Simulation summary

With r2SCAN meta-GGA, we obtain for LiTaTeO$_{6}$ (space group R3) a bulk modulus K of 125 GPa.
With r2SCAN meta-GGA, we obtain for SrCa$_{2}$SiO$_{5}$(101) (space group I4/mcm) an adsorption energy of the undissociated CH$_{4}$ molecule with the r²SCAN meta-GGA of -0.33 eV.
Calculations on Be3ZnGa4As4Te4 (space group P2221) with r2SCAN meta-GGA yield a formation energy from the elements of -0.44 eV atom⁻¹.
With r2SCAN+D4, we obtain for Nd$_{2}$O$_{2}$(CN$_{2}$) (space group P$\bar{3}$m1) (remark: 4f moments left out) a total magnetic moment per atom of 0.00 μB per atom.
With r2SCAN+rVV10, we obtain for ThSi (space group I4$_{1}$/amd) a formation energy from the elements of -0.69 eV atom⁻¹. In experiments on ThSi (Pnma), the formation enthalpy is -30.6 kcal/mol (298 K).
Calculations on BaSi$_{2}$B$_{2}$O$_{8}$ (space group Pnma) with r2SCAN meta-GGA yield a formation energy from the elements of -3.00 eV atom⁻¹.
With r2SCAN+rVV10, we obtain for Al$_{8}$Sb$_{2}$Te$_{9}$ (space group P2$_{1}$) a D$_{calc}$ of 4.50 g/cc, an E$_{compound}$ − E$_{competing}$ phases of 26 meV/atom and a cohesion energy of 3.48 eV atom⁻¹.
Calculations on NbNi2Si2 (space group I4/mmm) with r2SCAN meta-GGA yield a D$_{calc}$ of 6.94 g/cc, an E$_{compound}$ − E$_{competing}$ phases of 43 meV/atom, a cohesion energy of 5.61 eV atom⁻¹ and a density of states at the Fermi level of 0.50 per eV per atom.